formula; space group; case; functional; remark; electron effective mass [m_e]; experiment
kyanite (Al2SiO5); -; [100] axis strained uniaxially by -1.6%; r²SCAN+D4; -; 0.42; -
tin dioxide; No. 87; -; DFT-PBEsol; -; 0.30; SnO2 (rutile, P42/mnm): electron mass = 0.24 m_e
Cd3Be2S5; No. 44; -; DFT (LDA); -; 0.19; -
high-pressure orthorhombic iron tetraphosphide; -; -; DFT-PBEsol; -; 0.58; -
Na5AgAs2; R-3m; -; DFT-HSE06; -; 0.14; -
K3AsP2; No. 15; [100] axis strained uniaxially by +1.6%; DFT-HSE06; doubtful; 1.43; -
HZO; No. 115; biaxial ε∥ = +1.2%, (001) plane; AM05; -; 0.79; -
SrSbVO5; No. 2; biaxial ε∥ = -3%, (100) plane; DFT (LDA); -; 2.13; -
AlGeTaO6; No. 102; -; mBJ; -; 0.93; -
NaLiWO4; No. 82; at the lattice parameters of NaLiCrO4; DFT-r2SCAN; -; 2.14; -
SiSb4S7; P-3m1; -; vdW-DF3-opt2; doubtful: the gap is so narrow that the bands may be inverted; 0.21; -
rhombohedral aluminum carbide; -; +3.38% shear deformation between [0001] and [11-20]; DFT (LDA); -; 0.36; -
Cu4CdHgCl8; No. 38; at the lattice parameters of Cu4CdHgBr8; DFT-r2SCAN; -; 0.32; -
C12H24N2S2; No. 2; at a pressure of 1.5 GPa; r²SCAN+D3(BJ); -; 3.13; -
SrHOBr; No. 186; at the lattice parameters of SrHOCl; mBEEF; -; 0.39; -
Bi2Ge2O7; C2/m; -; DFT-r2SCAN; -; 0.50; -
CaZnPH; No. 166; -; AM05; -; 0.41; -
CdZnGeSe4; No. 82; -4.5% biaxial strain parallel to (001), zero out-of-plane strain; TPSS; -; 0.14; -
UH2O4; Cmce; +3% biaxial strain in the (100) plane, other dimensions held; DFT-PBEsol; doubtful; 4.25; -
Sn5Ge3O8; P4mm; -; rev-vdW-DF2; -; 0.28; -
strontium oxide; No. 194; -; DFT-PBEsol; -; 0.69; SrO (Fm-3m): electron mass = 0.77 m_e (polaron, Hall mobility)
Sc3Ga2Al2N7; No. 160; -; DFT-r2SCAN; -; 0.45; -
HgN6; No. 14; biaxial ε∥ = -0.75%, (100) plane; rev-vdW-DF2; doubtful; 6.83; -
C7H8N4Te; No. 4; biaxial ε∥ = -3%, (010) plane; mBEEF; doubtful; 4.90; -
C10H6Ga2F4N4; No. 12; [001] axis strained uniaxially by +3%; r²SCAN+D3(BJ); doubtful; 3.66; -
Na2SiSe3; No. 36; biaxial ε∥ = +0.5%, (001) plane; DFT-PBEsol; -; 0.29; -
K3Mg2F7; No. 139; biaxial ε∥ = -3%, (001) plane; HLE17; -; 0.65; -
Ba2La2O5; No. 14; -; DFT-r2SCAN; doubtful; 1.93; -
Ga2Al2PAs3; No. 156; uniaxial [0001] strain of +2%, laterally clamped; SCAN; doubtful; 0.09; -
Mg2LaZnSb3; No. 194; -; v2-sregTM; -; 0.47; -
Na2Li2HfS2O2; C2/m; -; WC; -; 0.56; -
Cu2GaAlS4; No. 82; -; DFT-PBEsol; -; 0.18; -